{"formula": "hydroxylated wurtzite ZnO(10-10), with 3.0 terminal OH, 3.0 bridging OH and 3.0 H2O per nm² of surface", "case": "surface O atom (bonded to H and 3 Zn; donating an H bond to O; 1.7 Å below the adsorbate-free surface's top heavy atom) beside reacted acetic acid (split into C2H3O2 (on Zn) and H (on O)), coverage 0.75 × 10¹⁴ cm⁻²", "xc": "PBEsol ΔSCF on r2SCAN+rVV10 geometries", "remark": "other products may be lower", "O 1s binding energy (referenced to the vacuum level of the adsorbate-free surface, calibrated to one measured line) [eV]": 536.38, "ΔEB(O 1s) relative to the substrate line [eV]": 1.33}
{"formula": "OH adsorbed on (CH3)3CN-precovered Mo(321) with 3.0 (CH3)3CN per nm²", "case": "supercell area of 1.67 nm²", "xc": "RPBE//rev-vdW-DF2", "remark": "the same calculation in rev-vdW-DF2 missed its lab check on clean surfaces; the layer has a lower arrangement that the search missed; the search may have missed a lower arrangement of the layer; the clean surface's cell may differ in width", "ΔΔE_ads vs. clean surface (positive = weaker binding) [eV]": 0.32}
{"formula": "gas-phase addition reaction Ir[MeC(NMe)2](CO) + H2O → IrH[MeC(NMe)2](OH)(CO)", "case": "Me-amd: N,N'-dimethylacetamidinate", "xc": "ωB97M-V//ωB97X-D3(BJ)", "Eckart tunneling correction factor for the highest transition state at 100 °C": 1, "Eckart tunneling correction factor for the highest transition state at 200 °C": 1, "Eckart tunneling correction factor for the highest transition state at 300 °C": 1, "Eckart tunneling correction factor for the highest transition state at 400 °C": 1}
{"formula": "ZrCp2Cl2 adsorbed on Si-terminated ZrSi2(021) (axes c < a < b)", "xc": "rev-vdW-DF2", "remark": "this method missed its lab check on binding energies", "ΔG of adsorption at 200 °C and a pressure of 10 Pa, harmonic adsorbate model [eV]": 0.32, "ΔG of adsorption at 300 °C and a pressure of 10 Pa, harmonic adsorbate model [eV]": 0.61, "ΔG of adsorption at 400 °C and a pressure of 10 Pa, harmonic adsorbate model [eV]": 0.89}
{"formula": "atomic H adsorbed on Co/Si-terminated CoSi(100) precovered with 3.2 Me-amd per nm²", "case": "1.56 nm² cell, Me-amd: N,N'-dimethylacetamidinate", "xc": "rev-vdW-DF2", "remark": "this method missed its lab check on clean surfaces; the layer rearranges into a lower form than its reference", "ΔEf (vs. H2(g)) [eV]": -0.36}
{"formula": "the aqueous cleavage of the Si-N bond of Si(CH3)2(NH2)-NHSiH3 (a cluster model of SiCN) by F⁻ with NH4⁺", "case": "3 further explicit waters, etchant at 1 mol/L, its parts already together, associative path", "xc": "PBE0-D3(BJ)/SMD//B3LYP-D4", "remark": "this method missed its lab check; ωB97M-V's Si-N barriers are far below those from measured etch rates", "Gibbs energy of activation at 25 °C taken as the largest increase from the reactants or any preceding minimum [kJ/mol]": 63.0, "lg(k/s⁻¹) per bond from Eyring theory at 25 °C and c(preassociated etchant) = 1 mol/L": 1.7}
{"formula": "a shorted capacitor of wurtzite Al0.67Sc0.33N (0001) between W(110) electrodes", "case": "8 cation planes thick, ordered alloy with zigzag chains of the rarer cation, bcc W strained to fit the film, abrupt single-domain model, with 1/3 N added for each outermost cation at its top interface, polarized toward the top interface", "xc": "RPBE on r2SCAN+rVV10 geometries", "remark": "not checked against measurements; includes any change in the interface's reconstruction", "excess-N formation energy E_f relative to the stoichiometric interface (μN from N2 at 0 K, uncorrected) [eV per N added]": -1.57}
{"formula": "reactant complex (RC) of the protolysis MoI4(g) + N2H4(g) → Mo(NH2NH)I3(g) + HI(g)", "case": "2S+1 = 3", "xc": "ωB97X-D3(BJ)", "scissile Mo–I bond distance [Å]": 2.70, "Mayer bond index of the Mo-I bond that the reaction cleaves": 0.95, "scissile H–N bond distance [Å]": 1.02, "Mayer bond index of the H-N bond that the reaction cleaves": 0.91, "Mo-N bond distance (bond that forms during the reaction) [Å]": 2.15, "MBO(Mo–N) for the bond formed during the reaction": 0.98}
{"formula": "BiSbTe3", "sg": "P2/m", "case": "Ti on Bi's site, an ordered alloy", "xc": "G₀W₀@r2SCAN + r2SCAN+rVV10 relaxation energies", "remark": "an unsure finite-size correction; spin-orbit coupling matters here, and is left out; less sure for a partly filled d or f shell; not converged with the cell's size; not checked against measurements", "(+/0) level relative to the valence band maximum [eV]": 0.49}
{"formula": "single Sn atom adsorbed at an A-type, square-microfaceted step of Ir(111)", "xc": "transition-state theory on RPBE with r2SCAN+rVV10's prefactor", "remark": "the same calculation in r2SCAN+rVV10 missed its lab check on barriers; only a scale, as the barrier is under 3 kT", "jump rate per path over the step edge to the lower terrace at 250 °C [s⁻¹]": 1.1e+11, "jump rate per path over the step edge to the lower terrace at 400 °C [s⁻¹]": 2e+11}
{"formula": "product complex of the gas-phase ligand exchange Ti(N(CH3)2)2Cl2 + SiH2Cl2 → Ti(N(CH3)2)Cl3 + SiH2ClN(CH3)2", "case": "singlet state", "xc": "r2SCAN-D4//ωB97X-D3(BJ)", "remark": "not checked against measurements", "H_rel (298 K, separated reactants as zero) [kJ/mol]": -50.6}
{"formula": "gaseous SiHMe2Cl", "case": "name: chlorodimethylsilane", "xc": "binary-encounter-Bethe (BEB) theory on G0W0 levels//ωB97X-D3(BJ)", "remark": "not checked against measurements", "electron-impact total ionization cross section (TICS) at 100 eV [Å²]": 12.7, "electron-impact total ionization cross section (TICS) at 200 eV [Å²]": 9.77, "electron-impact total ionization cross section (TICS) at 500 eV [Å²]": 5.57, "electron-impact total ionization cross section (TICS) at 1000 eV [Å²]": 3.33}
{"formula": "short-circuited V(001)/KNbO3(001)/V(001) capacitor with a tetragonal P4mm film", "case": "17 cation planes thick, ending in KO, bcc V strained to fit the film, started as one domain, polarity named as it started, planes counted from the interface that the polarization points away from", "xc": "r2SCAN+rVV10", "remark": "not checked against measurements; the electrode is strained by up to 5.8%; the film split into two opposed domains, so its polarization and field are only means", "cation ⟨q_Bader⟩ in cation layer 7 [e]": 0.83, "cation ⟨q_Bader⟩ in cation layer 8 [e]": 2.82, "cation ⟨q_Bader⟩ in cation layer 9 [e]": 0.83, "cation ⟨q_Bader⟩ in cation layer 10 [e]": 2.80, "cation ⟨q_Bader⟩ in cation layer 11 [e]": 0.83, "cation ⟨q_Bader⟩ in cation layer 12 [e]": 2.80}
{"formula": "theta-Al2O3", "sg": "C2/m", "case": "N on O's site next to interstitial H, charge +1, spin 1/2, on the O site with 3 Al at a mean 1.79 Å, about C1 symmetry, nucleus: H with 1 O at 1.07 Å, part of the defect, 3.15 Å from the atom with the most spin", "xc": "r2SCAN on HSE06 geometries", "remark": "this charge is never the stable one", "isotropic hyperfine constant a of the ¹H nucleus [MHz]": 0.08, "axial component b of the ¹H hyperfine tensor (with A∥ = a + 2b) [MHz]": 2.13, "N↑ − N↓ in the atom's Voronoi cell [electrons]": 0.000}
{"formula": "CH3OH* → CH2OH* + H* step on the (10-15) facet of Ru precovered with 2.2 TMM per nm²", "case": "1.35 nm² cell, tmm: trimethylenemethane", "xc": "r2SCAN+rVV10//rev-vdW-DF2", "remark": "the same calculation in rev-vdW-DF2 missed its lab check on clean surfaces' barriers; the layer rearranges into a lower form than its reference; the layer has a lower arrangement that the search missed; the barrier may be far too high, as the path may not begin at the reactant's lowest pose; counts from the reactant's rearranged layer; the top may be too high, as its layer is in a higher form than the reactant's; the search may have missed a lower arrangement of the layer", "transition-state energy relative to the adsorbed reactant [eV]": 0.66, "reverse barrier height, Eb,rev, from products at infinite separation on the surface [eV]": 1.02}
{"formula": "Hf0.5Zr0.5O2, tetragonal, S.G. P42/nmc, C on 3.12% of anion sites, compensating O vacancies on 3.12% of O sites", "case": "cell and ions relaxed to zero stress, single Hf16Zr16C2O60 SQS cell", "xc": "LDA", "remark": "the same calculation in r2SCAN+rVV10 missed its lab check", "average clamped static dielectric constant": 39.1, "smallest principal component of the clamped static dielectric tensor": 21.7, "intermediate principal static dielectric constant (strain-clamped)": 43.4, "greatest principal value of the static relative permittivity tensor at zero strain change": 52.3}
{"formula": "F on O's site in amorphous Ga-Zn oxide (Ga:Zn = 5:1)", "case": "mean over 4 sites with 2 Ga + 1 Zn around the replaced O", "xc": "HSE", "remark": "a learned potential made the glass; not checked against measurements", "Fermi level, counted upwards from the conduction band minimum, at which the ion takes two electrons and parts into a neutral O vacancy and a distant ion (charge +1) [eV]": -0.14}
{"formula": "Sc in place of one Si atom 5.4 Å below the Si-terminated C49-TiSi2(021) surface", "case": "axes a < c < b", "xc": "RPBE on rescaled rev-vdW-DF2 geometries", "remark": "the same calculation in rev-vdW-DF2 missed its lab check on pure metals; the real surface would probably be partly covered by its own adatoms", "reaction energy ΔE for host + Sc(s) → Sc-substituted host + Si(s) [eV]": 1.13}
{"formula": "the reactant complex of the gas-phase ligand exchange RuH2Cl2 + SiH4 → RuH3Cl + SiH3Cl", "case": "triplet", "xc": "ωB97X-D3(BJ)", "Si-Cl bond distance (bond that forms during the reaction) [Å]": 3.45, "MBO(Si–Cl) for the bond formed during the reaction": 0.00}
{"formula": "OsSi", "sg": "Pm-3m", "case": "free-standing 0.97 nm diameter [110] nanowire, 24 atoms per repeat, as Os12Si12, 300 K, current along the wire", "xc": "PBEsol + non-self-consistent spin-orbit coupling on rescaled r2SCAN geometries", "remark": "not checked against measurements", "ballistic quantum conductance at ΔEF = -0.2 eV [G₀]": 6.84, "ballistic quantum conductance at ΔEF = -0.1 eV [G₀]": 6.11, "ballistic quantum conductance at ΔEF = +0.1 eV [G₀]": 6.47, "ballistic quantum conductance at ΔEF = +0.2 eV [G₀]": 6.21}
{"formula": "oxygen vacancy (V_O) in the vicinity of the SiO2/Ge(001) interface", "case": "0.7 Å from interface 2 in a-SiO2, coordinated by 1 Ge and 1 Si", "xc": "HISS", "remark": "one site in one model; one charge is only metastable; the same calculation in HSE06 missed its lab check", "thermodynamic charge-state transition energy (+2/+1) from the top of the germanium valence band [eV]": -0.22, "thermodynamic charge-state transition energy (+2/0) from the top of the germanium valence band [eV]": -0.87, "thermodynamic charge-state transition energy (+1/0) from the top of the germanium valence band [eV]": -1.52}
{"formula": "BN", "sg": "F-43m", "case": "N on B's site, net spin 1 μB at charge +1 and 0 μB at charge 0", "xc": "r²SCAN", "remark": "such values missed their lab check", "relaxation energy in charge state +1, from the equilibrium geometry of charge state 0 [eV]": 0.94, "HR factor, q = +1, starting at the q = 0 geometry": 9.7, "energy of the effective phonon mode at charge +1, 1D configuration coordinate for the +1/0 transition [meV]": 90, "relaxation energy in charge state 0, from the equilibrium geometry of charge state +1 [eV]": 0.89, "HR factor, q = 0, starting at the q = +1 geometry": 11, "energy of the effective phonon mode at charge 0, 1D configuration coordinate for the +1/0 transition [meV]": 77}
{"formula": "Si(100)-(2×1), with one F on each dimer atom", "case": "one impact of a neutral 25 eV Xe atom, incident along the normal, aimed at a point 0.1 Å from the highest Si atom, on a line that passes 0.59 Å from F 1.5 Å above the top and 0.10 Å from Si at the top, slab at 0 K, depths below the host's highest atom, negative above it", "xc": "r2SCAN molecular dynamics", "remark": "one trajectory, not a mean", "ΔE_pot(t = 1.3 fs) [eV]": -0.01, "ΔE_pot(t = 11.6 fs) [eV]": 0.07, "ΔE_pot(t = 22.4 fs) [eV]": 0.91, "ΔE_pot(t = 33.6 fs) [eV]": 3.92, "ΔE_pot(t = 36.1 fs) [eV]": 4.33, "ΔE_pot(t = 46.2 fs) [eV]": 2.95}
{"formula": "hydroxylated monoclinic HfO2(001), with 7.6 bridging OH per nm², then modified (OH replaced by Br: 3.8 per nm²)", "case": "recoil ejection of HfBr from the surface, HfBr incl. shared ligands, outward surface-normal kick, 5 Hf-O, 1 Br-Hf surface bonds, Hf 2.60 Å below the top atom, 1.06 nm² cell, 0 K", "xc": "r2SCAN+rVV10 on r2SCAN geometries", "remark": "not checked against measurements", "energy required to fully detach neutral HfBr without re-optimisation of either fragment [eV]": 21.66}
{"formula": "BP", "sg": "#216", "case": "titanium on a boron site at a coherent twin boundary (CTB) on (111), rotation-type twin, net charge +1, vs. the equivalent bulk site on whichever side of the polar fault is lower in energy", "xc": "PBEsol on rescaled r2SCAN geometries (VASP)", "remark": "not checked against measurements; uncertain by about 0.005 eV from the potential step across the fault", "site energy E_site in hexagonal (ABA) stacking at a distance of 1.0 Å from the central plane of the fault in the anion-face direction [eV]": 0.180, "relative energy of the site with local cubic stacking 1.6 Å from the fault midplane on the cation-face side [eV]": -0.227}
{"formula": "amorphous GeO2", "case": "reaction Ge-O + HCl → Ge-Cl + H-O of one molecule with one Ge-O bond, at one 1.75 Å bond picked for a low transition state, with the attacked Ge bonded to 4 O, and the leaving O to 2 Ge at an angle of 119° to the bond, at the transition state", "xc": "r2SCAN+rVV10", "remark": "a learned potential made the glass; other bonds change too; the highest of 3 saddles; a higher saddle may lie on the way", "Bader atomic charge Q of the attacked germanium centre [e]": 2.50, "Bader charge of the leaving oxygen [e]": -1.25, "net atomic charge of the molecule's Cl from Bader analysis [e]": -0.44, "net Bader charge on the transferring H [e]": 0.46}
{"formula": "PtAl2", "sg": "#225", "case": "Fe_Al center", "xc": "optB86b-vdW on r2SCAN geometries", "remark": "not checked against measurements", "Fe impurity formation energy, referenced to bulk Fe and bulk Al [eV]": 1.82}
{"formula": "the reaction Al(CH3CH(CH2)CH3)I* → AlI* + CH3CH(CH2)CH3* on Al-terminated D023-ZrAl3(110)", "xc": "rev-vdW-DF2", "Al-C separation at the saddle point for the dissociating bond [Å]": 2.47, "magnitude of the TS imaginary frequency with the slab atoms held fixed [cm⁻¹]": 38, "net Bader charge on the adsorbate in the activated complex [e]": -0.84, "ZPE correction to Ea,fwd [eV]": -0.02}
{"formula": "InGaZnO4", "sg": "#10", "case": "(Zn_Ga + W_In) complex, Ga and Zn ordered in rows, charge 0, spin 1, on the In site with 6 O at a mean 2.19 Å, about Cs symmetry, nucleus: In with 6 O at 2.14 to 2.21 Å, 3.32 Å from the atom with the most spin, mean of 2 alike", "xc": "PBEsol on HSE06 geometries", "remark": "sensitive to the k-mesh; the isotropic part lacks core polarization", "¹¹⁵In isotropic hyperfine constant [MHz]": 461, "¹¹⁵In dipolar hyperfine coupling T (A∥ = A_iso + 2T) [MHz]": 3.07}
{"formula": "α-cristobalite SiO2(101) slab bearing 4.9 single silanols (≡Si-OH) per square nanometer of surface", "case": "gain peak (mostly the O-H stretch of weakly hydrogen-bonded OH bonded to Si; the lower in wavenumber of 2 such) in the infrared difference spectrum (after less before, reacting groups only, field normal to the surface, 20 cm-1 line width) of the step O-SiMe3* + BCl3 → O-BCl2* + SiMe3Cl (earlier: SiMe3(NMe2) binds at O-H and loses NMe2 as HNMe2), 1.6 nm² surface cell", "xc": "r2SCAN+rVV10", "remark": "such values missed their lab check in r2SCAN+rVV10; the product may have lower forms", "ω_harm [cm⁻¹]": 3738}
{"formula": "glassy La2Si2O7", "case": "reaction La-O + H2 → La-H + H-O of one molecule with one La-O bond, 3-bond average, typical sites", "xc": "r2SCAN+rVV10", "remark": "barely checked against measurements; a learned potential made the glass; probably about 0.2 eV too low, to judge by coupled cluster on molecules; the search is unsure in glasses with a metal; many such bonds gave no path; at some sites the attacked bond doesn't fully break", "reaction barrier measured from the free molecule and the empty glass [eV]": 1.95}
{"formula": "Si3N4 on (001) silicon", "case": "interstitial H (charge +1; 0.4 Å into the amorphous Si3N4 from the interface; nearest its centre are H at 0.0 Å, N at 1.0 Å and Si at 2.3 Å) in a stack", "xc": "PBEsol on HSE06 geometries", "remark": "atoms' shifts narrowly missed their lab check; one small model of the interface; a bond of the stack has broken", "change in initial-state N 1s binding energy caused by the defect at one atom 3.2 Å from its centre [eV]": 0.37, "change in initial-state N 1s binding energy caused by the defect at one atom 3.3 Å from its centre [eV]": 0.37, "change in initial-state Si 2p binding energy caused by the defect at one atom 3.3 Å from its centre [eV]": 0.41, "change in initial-state N 1s binding energy caused by the defect at one atom 3.4 Å from its centre [eV]": 1.89, "change in initial-state Si 2p binding energy caused by the defect at one atom 3.5 Å from its centre [eV]": 0.25, "change in initial-state N 1s binding energy caused by the defect at one atom 3.5 Å from its centre [eV]": 0.36}